compound  symmetry  case  theory  remark  result
ordered Hf0.5Ti0.5O2  P2_12_12  at 600 K  r2SCAN meta-GGA  -  lattice thermal conductivity 2.8 W/(m K); isotopically pure lattice thermal conductivity 2.8 W/(m K); lattice thermal conductivity in 100 nm grains 2.4 W/(m K); lattice thermal diffusivity 0.82 mm²/s; isochoric heat capacity 3.41 MJ/(m³ K); heat capacity weighted anharmonic linewidth percent of frequency 7.6
C14 Laves phase KAu2  P63/mmc  -  r2SCAN meta-GGA  -  rms displacement at 298 K (K, c) 0.124 Å; rms displacement at 298 K (K, perpendicular to c) 0.121 Å; rms displacement at 298 K (Au, c) 0.114 Å; rms displacement at 298 K (Au, perpendicular to c) 0.107 Å
Fe15Co  Pm-3m  -  r2SCAN meta-GGA  -  rms displacement along one axis at 298 K (Fe) 0.069 Å; rms displacement along one axis at 298 K (Co) 0.066 Å
LiCaSb  Pnma  n-type carriers  r2SCAN with spin–orbit coupling  The undoped crystal's own electrons and holes change the coefficient by 10 μV/K or more up to 10¹⁸ per cm³ at 900 K, and the second set's often at heavier doping and lower temperature too. Those values hang on the gap, and on giving electrons and holes the same relaxation time. r2SCAN usually makes a gap too narrow. HSE06 gives these bands a gap of 1.06 eV  Seebeck coefficient at 900 K (doping 1e+18 per cm³) -520 μV/K; Seebeck coefficient at 900 K (doping 1e+19 per cm³) -488 μV/K; Seebeck coefficient at 900 K (doping 1e+20 per cm³) -295 μV/K; Seebeck coefficient at 900 K (doping 1e+21 per cm³) -122 μV/K